DFT results

Task: estimate the r2SCAN+rVV10 result for an N atom (in N2; bonded to N, and to Co of the surface) of reacted N2O (split into N2 (on Co) and O (on Co)) on bare Co(0001) slab (θ = 1.19 nm⁻²) (remark: other products may be lower).
Answer: bond length d(N-N) 1.11 angstrom, N–Co bond length to the surface 1.86 angstrom and height relative to the topmost heavy atom of the surface before adsorption 2.0 angstrom

Task: estimate the r2SCAN+rVV10 result for an N atom (bonded to N, and to Ti of the surface) of intact adsorbed N2O on bare TiN(100) (coverage 0.86 per nm²) (remark: at best metastable, as a reacted form is lower).
Answer: bond length d(N-N) 1.20 angstrom, N–Ti bond length to the surface 2.25 angstrom and height relative to the topmost heavy atom of the surface before adsorption 2.4 angstrom

Q: What does r2SCAN+rVV10 give for an N atom (bonded to N) of intact adsorbed N2 on clean NiSi(010) slab (Miller indices referred to the Pnma cell with b shortest) (θ = 0.89 nm⁻²) (remark: the thin slab distorts; the surface is metastable, as it has a lower form)?
A: The bond length d(N-N) is 1.10 angstrom and the height relative to the topmost heavy atom of the surface before adsorption is 3.1 angstrom.

Task: estimate the r2SCAN+rVV10 result for an N atom (bonded to N and O) of intact adsorbed N2O on (2×2) phase of fcc-site O on Ir(111) at 1/4 ML coverage (θ = 0.98 nm⁻²) (remark: at best metastable, as a reacted form is lower).
Answer: bond length d(N-N) 1.13 angstrom, N-O bond distance 1.18 angstrom and height relative to the topmost heavy atom of the surface before adsorption 2.0 angstrom

Q: What does PBEsol at r2SCAN's lattice give for the N-N pair (N_i–N_i) in monoclinic hafnium oxide (P2_1/c) (C1 geometry, q = 0)?
A: The length of the defect's N-N bond is 1.150 angstrom.

Task: estimate the RPBE at r2SCAN's lattice result for the N-N pair (N_O–N_O) in sinoite (disilicon dinitride oxide) (net charge +2, C1 with pseudo-Cs symmetry).
Answer: length of the defect's N-N bond 1.281 angstrom

Q: What does HSE06 at r2SCAN's lattice give for interstitial N (N_i) in gallium nitride (GaN) (net charge +2, C1 with pseudo-Cs symmetry)?
A: The length of the defect's N-N bond is 1.175 angstrom.

Task: estimate the r2SCAN+rVV10 result for an N atom (bonded to N, and to 3 Mo of the surface; one of 2 alike) of intact adsorbed N2 on bare Mo(110) (coverage 0.89 per nm²).
Answer: bond length d(N-N) 1.31 angstrom, shortest N–Mo bond length to the surface 2.06 angstrom, longest N–Mo bond length to the surface 2.19 angstrom and height relative to the topmost heavy atom of the surface before adsorption 1.3 angstrom